First-principles data

Calculations on an isolated slab of 6 cation layers cleaved from bulk rutile TiO2 (P42/mnm) along the (110) plane (2×1 cell, bare, doped with 2 Nd for Ti and 1 O vacancy per 38 Å² cell, dopants in the second cation layer) with LDA on r²SCAN+rVV10 geometries (remark: not checked against measurements) yield a solution energy (taking up hexagonal Nd2O3 and giving off rutile TiO2) of 0.518 eV per Nd and a change on doping in the vacuum-level step (face near the dopants minus far face) of 0.22 eV.
With HSE06 hybrid DFT, we obtain for the Sr–Li complex (Sr_Hf–Li_i) in monoclinic HfO2 (P2_1/c) (in its lowest form at each charge) (remark: not checked against measurements) a relaxation volume (charge -1, Fermi level at the valence band top) of 16.3 Å³, a relaxation volume (charge -1, Fermi level at the conduction band bottom) of 16.3 Å³, a slope of the formation energy with tensile biaxial strain in the (001) plane (charge -1, Fermi level at the valence band top) of -335 meV/% and a slope of the formation energy with tensile strain under uniaxial stress along [100] (charge -1, Fermi level at the valence band top) of -162 meV/%.
Calculations on the reactant complex of the gas-phase reaction Hf(CH3O)(MeCp)2(CH3) + HOSiH2OSiH2OH → Hf(OSiH2OSiH2OH)(MeCp)2(CH3) + CH3OH (singlet; path: proton relay through the neighboring OH; second reactant: a molecular model of a pair of neighbouring silanols; surface modeled: silica) with ωB97X-D3(BJ) yield a Hf-O distance (bond that the reaction forms) of 3.93 Å, a Hf-O Mayer bond order (bond that the reaction forms) of 0.04, a H-O distance (shorter bond that the reaction forms) of 1.77 Å, a H-O Mayer bond order (shorter bond that the reaction forms) of 0.06, a H-O distance (longer bond that the reaction forms) of 3.30 Å and a H-O Mayer bond order (longer bond that the reaction forms) of 0.00.
Calculations on anatase TiO2 co-doped with 1 B substituting for Ti and 1 interstitial H per 16 formula units (lowest arrangement found, stress-free, space group P1) with DFT-LDA (remark: not checked against measurements) yield a computed band gap of 2.1 eV.
With rev-vdW-DF2, we obtain for the reaction HF* → F* + H* on Si-terminated C54-TiSi2(111) precovered with 15.4 F per nm² (1.36 nm² cell) (remark: this method missed its lab check on clean surfaces' barriers; the surface itself rearranges; the layer rearranges into a lower form than its reference; the layer has a lower arrangement that the search missed; counts from the reactant's rearranged layer; may include a further rebuilding of the surface) an activation barrier from the adsorbed reactant of 0.60 eV.
Calculations on an O atom (bonded to 2 In and 1 Ga; 3.29 Å from the defect) at interstitial H (charge +1; as a hydroxyl; nearest metals Ga at 2.3 Å, In at 2.4 Å, Ga at 2.5 Å, In at 2.7 Å and Ga at 2.8 Å) in indium gallium oxide (amorphous, 1 In per 5 Ga) with HSE06 on r²SCAN geometries (remark: such values missed their lab check; a learned potential made the glass) yield a quadrupole coupling C_Q of ¹⁷O of 5.03 MHz.
Calculations on Cl diffusion in bulk Cu with rev-vdW-DF2 (remark: the same calculation in r2SCAN missed its lab check) yield an activation energy including any defect formation of 1.38 eV.
With HISS, we obtain for N on the O site (N_O) in HfZrO4 (Pc) (on the O site with 2 Hf + 2 Zr neighbours at a mean 2.19 Å, net spin 0 μB at charge +7 and 1 μB at charge +6, in a metastable form at charge +6) (remark: it has rearranged away from the named sites; one charge is never the lowest (negative U); an unsure charge correction; a lower structure may be missing; such values missed their lab check) a vertical emission energy if radiative (electron capture at charge +7) of 0.98 eV and a vertical photoionization energy (electron release from charge +6) of 3.37 eV.
Calculations on a slab model of the orthorhombic Pca21 ZrO2 (111) surface (free-standing, 6 cation layers) (polar axis c, with 1 × (OH⁻ added on the positive face and H⁺ added on the negative face), doped with 1 Si for Zr per 46 Å² cell, dopants in the middle layers) with LDA on r²SCAN+rVV10 geometries (remark: not checked against measurements) yield a solution energy (taking up α-cristobalite and giving off monoclinic ZrO2) of 1.937 eV per Si.
With r²SCAN on r²SCAN+rVV10 geometries, we obtain for a C atom (bonded to H, C and 2 Co) of intact adsorbed dicobalt hexacarbonyl tert-butylacetylene on pristine p(2×2)-reconstructed Ge(100) with buckled dimers (coverage 0.78 per nm²) (remark: partly dissociated, with a bond stretched by over 18%) a Bader charge of C (ground state) of -0.35 e.
With r²SCAN+rVV10//rev-vdW-DF2, we obtain for the reaction 2 Co(CO)3(NO)(g) + SiHCl3(g) + 3 H2(g) → Co2Si(s) + 6 CO(g) + N2(g) + 3 HCl(g) + 2 H2O(g) (remark: this method missed its lab check, putting depositions too far uphill) an electronic reaction energy of 1.61 eV, a reaction free energy with each gas at 1 bar (200 °C) of -2.49 eV, a reaction free energy with each gas at 1 bar (300 °C) of -3.34 eV and a reaction free energy with each gas at 1 bar (400 °C) of -4.17 eV.
With optB88-vdW on rev-vdW-DF2 geometries, we obtain for an ordered monolayer of the carboxylic acid C12H25NO2 (R-COOH → RCOO* + H*, R = 11-aminoundecyl, H* on a surface anion) on unpassivated (10-10) face of wurtzite ZnO (2.98 molecules per nm², 1 per cell) (remark: not checked against measurements) a reaction energy per molecule (from the uncoated surface and the gas, negative if favourable) of -3.73 eV.
Calculations on Ta_Ru substitutional defect in amorphous Ru50Ti50 (mean over sites) with r2SCAN meta-GGA (remark: this method missed its lab check; a learned potential made the glass; only 2 sites gave a value; sites were chosen for an easy hop of the host's atom) yield an activation energy of the vacancy hop relative to Ru's own (barrier difference less binding) of 0.29 eV.
With PBEsol on HSE06 geometries, we obtain for the Y–vacancy complex (Y_Ge–Vac_O) in alpha-quartz GeO2 (P3_121) (charge 0, spin 1/2, about C1 symmetry, nucleus: O with 2 Ge at 1.72 to 1.76 Å, 5.28 Å from the atom with the most spin) (remark: this charge is never the stable one) an isotropic ¹⁷O hyperfine coupling a of -3.68 MHz, an axial ¹⁷O hyperfine coupling b (A∥ = a + 2b) of -1.31 MHz, a quadrupole coupling eQVzz/h of ¹⁷O of -7.58 MHz and a net spin on the atom (in its Voronoi cell) of 0.008 electrons.
With r²SCAN+rVV10, we obtain for the band of the Si-O stretch of O bonded to Si and Ta (mixed with the Ta-O stretch of O bonded to Si and Ta; one mode per cell) at the reacting site after the step Ta-O-H* + HfCl4 → Ta-O-HfCl3* + HCl (earlier: TaCl5 binds at O-H and loses Cl as HCl, then H2O replaces the grafted group's Cl with OH, releasing HCl (four times)) on α-cristobalite SiO2(101) with 4.9 single silanols per nm² (1.6 nm² cell) (remark: the product may have lower forms) a mean length of the stretching bonds of 1.617 Å, a Cartesian force constant between the bond's two atoms (along the bond) of 24.1 eV/Å² and a share of the named motion in the band of 50 %.
With r2SCAN meta-GGA, we obtain for a Zn atom (bonded to 4 O at 1.91 to 2.03 Å) (the higher in coupling of 2 such) in amorphous Ga-Zn oxide (Ga:Zn = 2:1) (defect-free, quenched sample 4) (remark: such values missed their lab check; a learned potential made the glass) a quadrupole coupling C_Q of ⁶⁷Zn of 23.7 MHz and a field-gradient asymmetry η of 0.79.
Calculations on one impact of a neutral 25 eV Ar atom on pristine MgO(100) (incident along the normal, on a line that passes 1.09 Å from O at the top and 1.11 Å from Mg at the top, slab at 0 K, at the moment of the greatest force on the projectile) with RPBE on r²SCAN geometries (remark: not checked against measurements; one trajectory, not a mean) yield a potential energy (relative to the slab at rest and the projectile far away) of 12.13 eV.
Calculations on CH3 adsorbed on Si-terminated IrSi(011) (axes b < a < c) precovered with 8.9 CH3 per nm² (1.57 nm² cell) with rev-vdW-DF2 (remark: this method missed its lab check on clean surfaces; the layer has a lower arrangement that the search missed) yield an adsorption energy (negative if bound) of -1.47 eV and a change in adsorption energy from the clean surface (positive if weaker) of 1.23 eV.
With r²SCAN+rVV10, we obtain for B3-type AlN with cation-site occupancies of 8.33% B and 8.33% La (stress-free, one quasi-random Al40B4La4N48 cell) a mean Bader charge of Al of 2.48 e, a mean Bader charge of La of 1.80 e, a mean Bader charge of B of 2.19 e and a mean Bader charge of N of -2.40 e.
Calculations on electron-impact ion-pair formation from gas-phase Y(NCO)3 yielding Y(NCO)2⁺ and NCO⁻ with CCSD(T)//ωB97X-D3(BJ) (remark: not checked against measurements) yield a thermochemical threshold energy at 0 K of 8.18 eV.
With r²SCAN+rVV10//rev-vdW-DF2, we obtain for the reaction Al(CH3)2Cl* → Al(CH3)Cl* + CH3* on Al-terminated RuAl(100) precovered with 1.9 chd per nm² (1.61 nm² cell, chd: 1,3-cyclohexadiene) (remark: the same calculation in rev-vdW-DF2 missed its lab check on clean surfaces' barriers) an activation barrier from the adsorbed reactant of 1.15 eV and an energy of the transition state relative to the gas-phase reactant of -0.89 eV.
With LC-ωPBE-D3(BJ)/SMD//B3LYP-D4, we obtain for H2O2 + GeF3(NH2) → NH3 + GeF3(OOH) (in water) (undissociated molecules at 1 mol/L in pure water, no explicit solvent) (remark: checked against only a few measurements) a Gibbs energy of reaction at 25 °C of 38.2 kJ/mol.
Calculations on Ge on Al's site next to Ti on Al's site in wurtzite AlN (P63mc) (charge +1, spin 1/2, about Cs symmetry, nucleus: Ti with 4 N at 1.95 to 2.11 Å, part of the defect and with the most spin) with PBEsol on HSE06 geometries yield a net spin on the atom (in its Voronoi cell) of 0.779 electrons.
Calculations on the band of the symmetric C-H stretch of CH3 bonded to O (one mode per cell) at the reacting site before the step OMe* → O* + CH3* (earlier: OMe is adsorbed alone) on pristine Rh(111) slab (1.0 nm² cell) with DFT (PBEsol) yield a mean length of the stretching bonds of 1.103 Å.